## sapphire (aluminum(III) oxide), Fe at an interstitial site (Feᵢ), spin magnetic moments of 1 and 0 μB in charge states +3 and +2, respectively
hybrid DFT (HSE06) results
remark: the spin is unsure; such values missed their lab check
emission FWHM at 0 K for electron capture in charge state +3: 0.75 eV